Calculated properties

When SrLaPtAu (Amm2, orthorhombic) is calculated with r²SCAN, the Au quadrupolar coupling constant CQ (absolute value) is 183 MHz and the highest nuclear quadrupole resonance frequency of gold is 94.9 MHz.
We ran r²SCAN on CrNiPd4 (C2/m, monoclinic) and found that its Ni quadrupolar coupling constant CQ (absolute value) is 10.5 MHz and its highest nuclear quadrupole resonance frequency of nickel is 5.59 MHz.
We ran r²SCAN on SrAu2Ga (Pnma, orthorhombic) and found that its Au quadrupolar coupling constant CQ (absolute value) is 369 MHz and its highest nuclear quadrupole resonance frequency of gold is 199 MHz.
When SrAu2Te2 (P-3m1) is calculated with r²SCAN+rVV10, the Au quadrupolar coupling constant CQ (absolute value) is 438 MHz and the highest nuclear quadrupole resonance frequency of gold is 219 MHz.
We ran r²SCAN+rVV10 on Ba2Ni2In (C2/m, monoclinic) and found that its Ni quadrupolar coupling constant CQ (absolute value) is 17.5 MHz, its highest nuclear quadrupole resonance frequency of nickel is 8.76 MHz, its Vzz at the In nucleus is 21.0 ×10²¹ V/m², its quadrupole asymmetry parameter for indium is 0.00, its In quadrupolar coupling constant CQ (absolute value) is 392 MHz and its highest nuclear quadrupole resonance frequency of indium is 65.3 MHz.
We ran r²SCAN on Hf2Ir2Al (Immm) and found that its Ir quadrupolar coupling constant CQ (absolute value) is 431 MHz and its highest nuclear quadrupole resonance frequency of iridium is 246 MHz.
When Zr2PdAu (Pmc21) is calculated with r²SCAN, the Au quadrupolar coupling constant CQ (absolute value) is 343 MHz and the highest nuclear quadrupole resonance frequency of gold is 172 MHz.
When MnAuGa (P-6m2, hexagonal) is calculated with r²SCAN, the Au quadrupolar coupling constant CQ (absolute value) is 197 MHz and the highest nuclear quadrupole resonance frequency of gold is 98.3 MHz.
When La12Ir6In (Im-3, cubic) is calculated with r²SCAN, the Ir quadrupolar coupling constant CQ (absolute value) is 564 MHz and the highest nuclear quadrupole resonance frequency of iridium is 285 MHz.
We ran r²SCAN on La6CoAu2N (P2_1/c, monoclinic) and found that its Au quadrupolar coupling constant CQ (absolute value) is 185 MHz and its highest nuclear quadrupole resonance frequency of gold is 103 MHz.
When Ca2Ni3IrSb4 (P-4m2, tetragonal) is calculated with r²SCAN, the Ir quadrupolar coupling constant CQ (absolute value) is 159 MHz and the highest nuclear quadrupole resonance frequency of iridium is 79.3 MHz.
When CaIrGe (P2_1/c, monoclinic) is calculated with r²SCAN, the Ir quadrupolar coupling constant CQ (absolute value) is 354 MHz and the highest nuclear quadrupole resonance frequency of iridium is 198 MHz.
When Y2Rh3Ir (R-3m, rhombohedral) is calculated with r²SCAN, the Ir quadrupolar coupling constant CQ (absolute value) is 334 MHz and the highest nuclear quadrupole resonance frequency of iridium is 167 MHz.
We ran r²SCAN on Sr8Pd2Au (C2/m, monoclinic) and found that its Au quadrupolar coupling constant CQ (absolute value) is 113 MHz and its highest nuclear quadrupole resonance frequency of gold is 60.4 MHz.
When Sc2IrIn (P4/mmm, tetragonal) is calculated with r²SCAN, the Ir quadrupolar coupling constant CQ (absolute value) is 159 MHz and the highest nuclear quadrupole resonance frequency of iridium is 79.5 MHz.
When CaHfNbIr2 (I-4m2, tetragonal) is calculated with r²SCAN, the Hf quadrupolar coupling constant CQ (absolute value) is 2225 MHz and the highest nuclear quadrupole resonance frequency of hafnium is 477 MHz.
We ran r²SCAN on La2Ni3IrAs4 (P-4m2, tetragonal) and found that its Ir quadrupolar coupling constant CQ (absolute value) is 258 MHz and its highest nuclear quadrupole resonance frequency of iridium is 129 MHz.
When Hf2RuIr (Cmcm, orthorhombic) is calculated with r²SCAN, the Ir quadrupolar coupling constant CQ (absolute value) is 361 MHz and the highest nuclear quadrupole resonance frequency of iridium is 185 MHz.
We ran r²SCAN on Zr2Ir2Ga (C2/c, monoclinic) and found that its Ir quadrupolar coupling constant CQ (absolute value) is 646 MHz and its highest nuclear quadrupole resonance frequency of iridium is 362 MHz.
When RbHg2InS4 (I222, orthorhombic) is calculated with r²SCAN+rVV10, the Hg quadrupolar coupling constant CQ (absolute value) is 631 MHz and the highest nuclear quadrupole resonance frequency of mercury is 316 MHz.
We ran r²SCAN on BaIrO5 (P-1, triclinic) and found that its Ir quadrupolar coupling constant CQ (absolute value) is 132 MHz and its highest nuclear quadrupole resonance frequency of iridium is 69.2 MHz.
We ran r²SCAN on Ba3AuGa (C2/m, monoclinic) and found that its Ga quadrupolar coupling constant CQ (absolute value) is 19.0 MHz and its highest nuclear quadrupole resonance frequency of gallium is 9.59 MHz.
We ran r²SCAN+U on CaCuRhO4 (C2/c) and found that its Cu quadrupolar coupling constant CQ (absolute value) is 53.4 MHz, its highest nuclear quadrupole resonance frequency of copper is 27.4 MHz, its Vzz at the Rh nucleus is 14.2 ×10²¹ V/m² and its quadrupole asymmetry parameter for rhodium is 0.79.
When CrRh5Ir2 (I4/mmm, tetragonal) is calculated with r²SCAN, the Cr quadrupolar coupling constant CQ (absolute value) is 0.164 MHz, the highest nuclear quadrupole resonance frequency of chromium is 0.082 MHz, the Vzz at the Ir nucleus is 1.59 ×10²¹ V/m² and the quadrupole asymmetry parameter for iridium is 0.00.